Calculated properties

formula	system	theory	remark	result
gaseous Si(OtBu)2	name: bis(tert-butoxo)silicon	G0W0@ωB97X-D3(BJ)//ωB97X-D3(BJ)	-	negative of the energy of occupied level 13 relative to vacuum, counted from the highest, degenerate levels grouped 15.8 eV; negative of the energy of occupied level 14 relative to vacuum, counted from the highest, degenerate levels grouped 16.2 eV; negative of the energy of occupied level 15 relative to vacuum, counted from the highest, degenerate levels grouped 16.7 eV; negative of the energy of occupied level 16 relative to vacuum, counted from the highest, degenerate levels grouped 18.7 eV; negative of the energy of occupied level 17 relative to vacuum, counted from the highest, degenerate levels grouped 19.5 eV
gaseous FeOBr2	name: dibromooxoiron	G0W0@ωB97X-D3(BJ)//ωB97X-D3(BJ)	not checked against measurements	negative of the energy of occupied level 13 relative to vacuum, counted from the highest, degenerate levels grouped 13.1 eV; negative of the energy of occupied level 14 relative to vacuum, counted from the highest, degenerate levels grouped 13.1 eV; negative of the energy of occupied level 15 relative to vacuum, counted from the highest, degenerate levels grouped 13.4 eV; negative of the energy of occupied level 16 relative to vacuum, counted from the highest, degenerate levels grouped 13.4 eV; negative of the energy of occupied level 17 relative to vacuum, counted from the highest, degenerate levels grouped 14.5 eV; negative of the energy of occupied level 18 relative to vacuum, counted from the highest, degenerate levels grouped 15.6 eV
gaseous RhCp(CO)2	name: dicarbonyl(cyclopentadienyl)rhodium	G0W0@ωB97X-D3(BJ)//ωB97X-D3(BJ)	not checked against measurements	negative of the energy of occupied level 13 relative to vacuum, counted from the highest, degenerate levels grouped 18.0 eV; negative of the energy of occupied level 14 relative to vacuum, counted from the highest, degenerate levels grouped 18.4 eV; negative of the energy of occupied level 15 relative to vacuum, counted from the highest, degenerate levels grouped 18.6 eV; negative of the energy of occupied level 16 relative to vacuum, counted from the highest, degenerate levels grouped 18.8 eV; negative of the energy of occupied level 17 relative to vacuum, counted from the highest, degenerate levels grouped 22.9 eV; negative of the energy of occupied level 18 relative to vacuum, counted from the highest, degenerate levels grouped 27.4 eV
gaseous InH(NMe2)	name: (dimethylamido)hydridoindium	G0W0@ωB97X-D3(BJ)//ωB97X-D3(BJ)	not checked against measurements	negative of the energy of occupied level 13 relative to vacuum, counted from the highest, degenerate levels grouped 19.7 eV; negative of the energy of occupied level 14 relative to vacuum, counted from the highest, degenerate levels grouped 22.6 eV; negative of the energy of occupied level 15 relative to vacuum, counted from the highest, degenerate levels grouped 24.2 eV; negative of the energy of occupied level 16 relative to vacuum, counted from the highest, degenerate levels grouped 27.1 eV
gaseous BH(NEtMe)	name: (ethylmethylamido)hydridoboron	G0W0@ωB97X-D3(BJ)//ωB97X-D3(BJ)	not checked against measurements	negative of the energy of occupied level 13 relative to vacuum, counted from the highest, degenerate levels grouped 17.5 eV; negative of the energy of occupied level 14 relative to vacuum, counted from the highest, degenerate levels grouped 20.4 eV; negative of the energy of occupied level 15 relative to vacuum, counted from the highest, degenerate levels grouped 22.5 eV; negative of the energy of occupied level 16 relative to vacuum, counted from the highest, degenerate levels grouped 24.4 eV; negative of the energy of occupied level 17 relative to vacuum, counted from the highest, degenerate levels grouped 28.4 eV
gaseous CHFCl	name: chlorofluoromethyl radical	G0W0@ωB97X-D3(BJ)//ωB97X-D3(BJ)	not checked against measurements	negative of the energy of occupied level 13 relative to vacuum, counted from the highest, degenerate levels grouped 39.0 eV
gaseous Ti(C5Me5)	name: (pentamethylcyclopentadienyl)titanium	G0W0@ωB97X-D3(BJ)//ωB97X-D3(BJ)	not checked against measurements; a ground state's spin is unsure	negative of the energy of occupied level 13 relative to vacuum, counted from the highest, degenerate levels grouped 15.5 eV; negative of the energy of occupied level 14 relative to vacuum, counted from the highest, degenerate levels grouped 17.0 eV; negative of the energy of occupied level 15 relative to vacuum, counted from the highest, degenerate levels grouped 20.0 eV; negative of the energy of occupied level 16 relative to vacuum, counted from the highest, degenerate levels grouped 22.9 eV; negative of the energy of occupied level 17 relative to vacuum, counted from the highest, degenerate levels grouped 24.3 eV; negative of the energy of occupied level 18 relative to vacuum, counted from the highest, degenerate levels grouped 26.9 eV
gaseous ZrCl4(thf)	name: tetrachloro(tetrahydrofuran)zirconium	G0W0@ωB97X-D3(BJ)//ωB97X-D3(BJ)	not checked against measurements	negative of the energy of occupied level 13 relative to vacuum, counted from the highest, degenerate levels grouped 14.3 eV; negative of the energy of occupied level 14 relative to vacuum, counted from the highest, degenerate levels grouped 15.4 eV; negative of the energy of occupied level 15 relative to vacuum, counted from the highest, degenerate levels grouped 16.1 eV; negative of the energy of occupied level 16 relative to vacuum, counted from the highest, degenerate levels grouped 16.2 eV; negative of the energy of occupied level 17 relative to vacuum, counted from the highest, degenerate levels grouped 18.2 eV; negative of the energy of occupied level 18 relative to vacuum, counted from the highest, degenerate levels grouped 20.9 eV
gaseous TaO(OH)(OtBu)2	name: bis(tert-butoxo)(hydroxo)oxotantalum	G0W0@ωB97X-D3(BJ)//ωB97X-D3(BJ)	not checked against measurements	negative of the energy of occupied level 13 relative to vacuum, counted from the highest, degenerate levels grouped 15.6 eV; negative of the energy of occupied level 14 relative to vacuum, counted from the highest, degenerate levels grouped 16.1 eV; negative of the energy of occupied level 15 relative to vacuum, counted from the highest, degenerate levels grouped 17.0 eV; negative of the energy of occupied level 16 relative to vacuum, counted from the highest, degenerate levels grouped 18.6 eV; negative of the energy of occupied level 17 relative to vacuum, counted from the highest, degenerate levels grouped 22.6 eV; negative of the energy of occupied level 18 relative to vacuum, counted from the highest, degenerate levels grouped 24.9 eV
gaseous SO2Br	name: bromodioxosulfur	G0W0@ωB97X-D3(BJ)//ωB97X-D3(BJ)	not checked against measurements	negative of the energy of occupied level 13 relative to vacuum, counted from the highest, degenerate levels grouped 20.5 eV; negative of the energy of occupied level 14 relative to vacuum, counted from the highest, degenerate levels grouped 21.1 eV; negative of the energy of occupied level 15 relative to vacuum, counted from the highest, degenerate levels grouped 25.6 eV; negative of the energy of occupied level 16 relative to vacuum, counted from the highest, degenerate levels grouped 32.5 eV; negative of the energy of occupied level 17 relative to vacuum, counted from the highest, degenerate levels grouped 35.1 eV
gaseous CoCp(C2H4)	name: (cyclopentadienyl)(ethylene)cobalt	G0W0@ωB97X-D3(BJ)//ωB97X-D3(BJ)	not checked against measurements	negative of the energy of occupied level 13 relative to vacuum, counted from the highest, degenerate levels grouped 12.8 eV; negative of the energy of occupied level 14 relative to vacuum, counted from the highest, degenerate levels grouped 12.8 eV; negative of the energy of occupied level 15 relative to vacuum, counted from the highest, degenerate levels grouped 13.0 eV; negative of the energy of occupied level 16 relative to vacuum, counted from the highest, degenerate levels grouped 13.3 eV; negative of the energy of occupied level 17 relative to vacuum, counted from the highest, degenerate levels grouped 13.4 eV; negative of the energy of occupied level 18 relative to vacuum, counted from the highest, degenerate levels grouped 13.5 eV
gaseous As(vinyl)3	name: trivinylarsine	G0W0@ωB97X-D3(BJ)//ωB97X-D3(BJ)	not checked against measurements	negative of the energy of occupied level 13 relative to vacuum, counted from the highest, degenerate levels grouped 20.6 eV; negative of the energy of occupied level 14 relative to vacuum, counted from the highest, degenerate levels grouped 24.1 eV; negative of the energy of occupied level 15 relative to vacuum, counted from the highest, degenerate levels grouped 24.7 eV
gaseous RhBr2	name: rhodium dibromide	G0W0@ωB97X-D3(BJ)//ωB97X-D3(BJ)	not checked against measurements	negative of the energy of occupied level 13 relative to vacuum, counted from the highest, degenerate levels grouped 23.9 eV; negative of the energy of occupied level 14 relative to vacuum, counted from the highest, degenerate levels grouped 24.3 eV
gaseous SiH(NHtBu)2	name: bis(tert-butylamido)hydridosilicon	G0W0@ωB97X-D3(BJ)//ωB97X-D3(BJ)	not checked against measurements	negative of the energy of occupied level 13 relative to vacuum, counted from the highest, degenerate levels grouped 14.4 eV; negative of the energy of occupied level 14 relative to vacuum, counted from the highest, degenerate levels grouped 14.8 eV; negative of the energy of occupied level 15 relative to vacuum, counted from the highest, degenerate levels grouped 15.3 eV; negative of the energy of occupied level 16 relative to vacuum, counted from the highest, degenerate levels grouped 15.5 eV; negative of the energy of occupied level 17 relative to vacuum, counted from the highest, degenerate levels grouped 16.0 eV; negative of the energy of occupied level 18 relative to vacuum, counted from the highest, degenerate levels grouped 16.2 eV